First-principles data

[DFT (PBEsol)] B2 CoAl [Pm-3m]: density of electronic states g(E) within roughly 0.2 eV on either side of the Fermi level = 0.450 states/eV per atom, Fermi velocity averaged over the Fermi surface = 3.086 10⁵ m/s
[DFT (r2SCAN)] TiSnBa₂O₆ [Amm2, no. 38], +1.5% uniaxial strain along [001]: strain energy per atom = 1.885 meV atom⁻¹, uniaxial stress (tension positive) = 2.927 GPa